AlN(10-10) with OH and H coadsorbed one per site on all first-layer Al and N atoms respectively, band of the rock of CH3 bonded to N (the 2nd highest in wavenumber of 3 such; 3 modes per cell) at the reacting site after the step O-H* + Hf(NMe2)4 → O-Hf(NMe2)3* + HNMe2, in-plane cell area of 0.9 nm² by DFT-PBEsol (remark: the product may have lower forms) → harmonic wavenumber (intensity-weighted mean) 1101 cm-1
wurtzite GaN in P63mc, B on Ga's site next to interstitial N, charge -1, Cs symmetry, local vibrational mode: the 2nd highest of 10, shared by the defect's N and B by HSE06 at r2SCAN's lattice → harmonic wavenumber 940 cm-1
4H-SiC, chlorine-on-carbon substitution paired with a boron-on-carbon substitution (Cl<sub>C</sub>–B<sub>C</sub>), 4H polytype, charge -2, C1 symmetry, local vibrational mode: the only one, mainly a stretch of Si-B by DFT-r2SCAN (remark: may lie within the host's longitudinal optical band) → harmonic wavenumber 972 cm-1, harmonic wavenumber (¹⁰B in place of ¹¹B at the defect's B) 1004 cm-1, harmonic wavenumber (³⁰Si in place of ²⁸Si at a Si 1.86 Å from the defect's B) 968 cm-1
(101) surface of α-cristobalite SiO<sub>2</sub> with 4.9 Q³ silanols/nm², band of the torsion of OH bonded to Si (one mode per cell) at the reacting site before the step O-Ru(C5H5)(CO)2* + H2O → O-Ru(OH)(CO)2* + CpH (earlier: RuCpEt(CO)2 binds at O-H and loses Et as C2H6), in-plane cell area of 1.6 nm² by r2SCAN+rVV10 (remark: such values missed their lab check in r2SCAN+rVV10; less sure, as it couples to atoms that were held) → harmonic wavenumber 547 cm-1, harmonic wavenumber with D in place of H 401 cm-1
p(2×2)-O on Ru(0001) at a quarter monolayer in hcp hollows, band of the C-H stretch of CH3 bonded to N (mixed with the antisymmetric C-H stretch of CH3 bonded to N; the 2nd highest in wavenumber of 4 such; 2 modes per cell) at the reacting site after the step Hf(NMe2)4 → Hf(NMe2)3* + NMe2*, in-plane cell area of 1.0 nm² by DFT-PBEsol (remark: such values missed their lab check in r2SCAN+rVV10; the product may have lower forms) → harmonic wavenumber (intensity-weighted mean) 2880 cm-1
zinc blende SiGe, fluorine in an interstitial position paired with a phosphorus-on-germanium substitution (F<sub>i</sub>–P<sub>Ge</sub>), an ordered alloy, charge 0, C3v symmetry, local vibrational mode: the 2nd highest of 5, 2-fold degenerate by RPBE at r2SCAN's lattice → harmonic wavenumber (64-site cell, one k-point) 434 cm-1
otherwise H-covered Si(111), band of the symmetric B-H stretch of BH2 bonded to Si (one mode per cell) at the reacting site after the step BH3(g) → BH2* + H* (at two neighbouring top atoms (bare Si and bare Si)), 1.2 nm² cell by rev-vdW-DF2 (remark: the product may have lower forms) → harmonic wavenumber 2501 cm-1
β-Si<sub>3</sub>N<sub>4</sub>(0001) (NH<sub>2</sub>: 6.0 nm⁻², NH: 6.0 nm⁻²), band of the antisymmetric C-H stretch of CH3 bonded to C (4 modes per cell) at the reacting site before the step N-Hf(NH2)(NEtMe)2* + NH3 → N-Hf(NH2)2(NEtMe)* + HNEtMe (earlier: Hf(NEtMe)4 binds at N-H and loses NEtMe as HNEtMe, then NH3 replaces the grafted group's NEtMe with NH2, releasing HNEtMe), in-plane cell area of 1.5 nm² by r2SCAN+rVV10 (remark: such values missed their lab check in r2SCAN+rVV10) → harmonic wavenumber (intensity-weighted mean) 3078 cm-1, anharmonic wavenumber (Morse estimate) 2949 cm-1, harmonic wavenumber with D in place of H 2279 cm-1